DFT results

Compound; Symmetry; Theory; Remark; Top optical phonon [cm-1]
MgCdHg3Te5; Imm2; PET-OMAD-S (machine-learned potential); without LO-TO splitting; 255
RaCd2Sb2; P-3m1; PET-MAD-S 1.6 (machine-learned potential); without LO-TO splitting; 145
Ta6Ni7; R-3m; EAM (force field); without LO-TO splitting; 360
ScTl5S4; C2/m; rVV10; without LO-TO splitting; 262
orthorhombic zirconium titanium nitride Zr2Ti3N5; Immm; PBEsol; without LO-TO splitting; 598
monoclinic Al2PN; Cm; PET-MAD-S 1.6 (machine-learned potential); without LO-TO splitting; 674
La3Rh2AgIn3; P-62m; PBEsol; without LO-TO splitting; 166
tetragonal intermetallic Ti2MoMn3; P4/mmm; r2SCAN; without LO-TO splitting; 322